r2SCAN+rVV10 run on hexagonal Hf2NiAsP (10-10) surface (P63/mmc), slab thickness = 13.0 Å finished: workfunction = 3.96 eV
SOGGA run on rock-salt scandium monosulphide, C_S, substituted fraction x = 1/16 finished: energy of substitution = 2.14 eV
PBEsol run on orthorhombic TaMo2Si6 (C222), neutral V_Si (next to 2 Mo, 5 Si and 3 Ta), 36-atom host supercell finished: DOS within ~0.4 eV of EF = 0.366 states/eV per atom
LDA run on InGeS3, ultrathin sheet finished: CBM depth below vacuum = 4.79 eV
N12 run on K2NaScF6, (100) film, about 12 Å thick finished: VBM depth below vacuum = 6.73 eV
optB88-vdW run on cubic TaRhCuGa (110) surface (F-43m), slab thickness = 10.8 Å (remark: doubtful: it includes the strain energy of another functional's geometry) finished: E_surf = 1.83 J/m^2
r2SCAN run on orthorhombic MgCu2SiS2Se2 (Fmm2), Ga_Si, substituted fraction x = 1/4 finished: energy of substitution = -0.03 eV
mBEEF run on tetragonal Hf4NiAl (P4/mcc), neutral V_Hf, 24-atom supercell, referenced to the pure elements (remark: doubtful: it includes the strain energy of another functional's geometry) finished: formation enthalpy = 2.62 eV
SCAN0 run on cubic Ba2FeNbO6 (barium ferroniobate) (Fm-3m) (remark: not the ground state) finished: calculated band gap Eg = 3.93 eV
HSE06 run on tetragonal Co3Pt4Ni (100) surface (I4/mmm), slab thickness = 7.5 Å finished: net magnetic moment μ = 1.23 μB per atom
PBEsol run on NiRh2S4 (I41/amd) finished: lattice constant a = 6.768 Å, length of lattice vector c = 9.591 Å
r2SCAN run on Ta2MoPd (P4/mmm), Fe substituting for Mo, 1 in 8 finished: energy of substitution = 0.85 eV
HSE06 run on rhombohedral Zn4S3Te (11-20) surface (R3m), slab thickness = 7.8 Å finished: VBM depth below vacuum = 6.05 eV
HSE06+D3(BJ) run on monoclinic ZrTiS2Se2 (P2/m), ultrathin sheet, 2L (remark: doubtful: this k-mesh is coarse for a metal) finished: VBM depth below vacuum = 6.02 eV
r2SCAN run on Ba3MnSb2O6 (P-3m1), (10-10) surface, 15.0 Å film finished: calculated band gap Eg = 0.00 eV
vdW-DF-cx run on tetragonal YFe2GeP (I4mm), neutral Fe_P, 25-atom host supercell finished: DOS within ~0.4 eV of EF = 0.841 states/eV per atom, spin polarization near the Fermi level = -5.73 %, total magnetic moment per cell = 4.912 μB, maximum local spin moment = 1.807 μB
HSEsol run on hexagonal La3NiInS7 (P63) (remark: not the ground state) finished: calculated largest Eg near the Fermi energy = 2.568 eV, calculated HOMO-LUMO gap = 2.568 eV, maximum local spin moment = 1.532 μB
BLYP run on cubic Cr2Rh (Fd-3m) finished: DOS within ~0.4 eV of EF = 0.893 states/eV per atom
HSE06 run on monoclinic SrPt3P (C2/m), neutral V_Sr, 30-atom supercell, referenced to the pure elements (remark: doubtful: it includes the strain energy of another functional's geometry) finished: formation enthalpy = 3.79 eV
r2SCAN run on cubic Pt7Cu (Fm-3m), Al_Cu, substituted fraction x = 1/4 finished: DOS within ~0.4 eV of EF = 1.036 states/eV per atom
LDA run on tetragonal Sc2ZrGa9 (P4/mmm), neutral C_i, 48-atom supercell, referenced to the pure elements (remark: doubtful: it includes the strain energy of another functional's geometry) finished: formation enthalpy = 1.93 eV
PET-OMAD-S+D3(BJ) (machine-learned potential) run on Ga3Al2N2As3 (Cm), Pb substituting for Al (next to 2 N), 1 in 8 finished: energy of substitution = 2.01 eV
PBEsol+D3 run on Sn4GeS4Se6 (P3m1), Si substituting for Sn (site 2 of 4), 1 in 12 finished: calculated HOMO-LUMO gap = 0.111 eV
r2SCAN run on Ba3Au4Cu2 (C2/m) finished: shortest interatomic distance d_min = 2.583 Å